When the solute Si on the (111) surface of Al in Fm-3m (unreconstructed, with the B step (close-packed, with a triangular microfacet), on the vicinal (332) surface with terraces 13.1 Å wide, one Si per 8.5 Å of step, with Si as an adatom on the terrace, in an fcc hollow) is calculated with PBEsol, the height above the unrelaxed terrace is 1.86 Å and the shortest Si-Al distance is 2.48 Å.
When the Al impurity on the (110) surface of W in Im-3m (unreconstructed, with the step along [1-11], on the vicinal (5 4 -1) surface with terraces 11.6 Å wide, one Al per 8.2 Å of step, with Al as an adatom on the terrace) is calculated with PBEsol, the height above the unrelaxed terrace is 1.88 Å and the shortest Al-W distance is 2.56 Å.
We ran PBEsol on the Cu impurity on the (111) surface of Ir in Fm-3m (unreconstructed, with the B step (close-packed, with a triangular microfacet), on the vicinal (332) surface with terraces 12.5 Å wide, one Cu per 8.1 Å of step, with Cu as an adatom on the terrace, in an hcp hollow) and found that its height above the unrelaxed terrace is 1.84 Å and its shortest Cu-Ir distance is 2.49 Å.
We ran PBEsol on the Mg impurity on the (111) surface of Cu in Fm-3m (unreconstructed, with the B step (close-packed, with a triangular microfacet), on the vicinal (332) surface with terraces 11.7 Å wide, one Mg per 7.6 Å of step, with Mg as an adatom on the terrace, in an hcp hollow) and found that its height above the unrelaxed terrace is 1.98 Å and its shortest Mg-Cu distance is 2.52 Å.